DFT results

Sc2PdSb3 (P-4m2) was studied in DFT (PBEsol), where its E_f equals -0.65 eV/atom.